Simulation summary

r2SCAN predicts that the Si adatom on the mixed Mo–Si termination of C11b MoSi₂(103) (without surface reconstruction) (remark: not checked against measurements; may include the magnetism of the slab's underside; this ideal face wouldn't be stable in equilibrium) has a hop-rate prefactor across [010] (Vineyard, harmonic approximation) of 11 THz and a magnitude of the imaginary phonon frequency at the diffusion saddle point, across [010] of 4.8 THz.

r2SCAN gives Si_ad on Si-terminated C11b WSi₂(112) (surface atoms displaced to the lowest-energy structure found in the as-cut cell) (remark: not checked against measurements; this form of the face wouldn't be stable in equilibrium) a Vineyard prefactor for hopping along [11-1] of 3.9 THz and a ν_imag at the saddle point (magnitude), along [11-1] of 4.0 THz.

r2SCAN predicts that the Pd vacancy on the Si-terminated (011) surface of MnP-type PdSi (most stable bulk-truncated termination) (remark: not checked against measurements; its lowest form is Si vacancy plus Si on Pd's site; a lower path may exist; this ideal face wouldn't be stable in equilibrium) has a Vineyard prefactor for hopping along [100] of 110 THz and a ν_imag at the saddle point (magnitude), along [100] of 1.9 THz.